WC predicts that Mn substituting for Cu in Cu2ZnSnS4 (space group I-42m) (25% Mn) (remark: doubtful: the moment doesn't fit the electron count, so bands are partly filled on this k-mesh) has a total magnetic moment per cell of 4.375 μB and a largest on-site spin moment of 4.157 μB.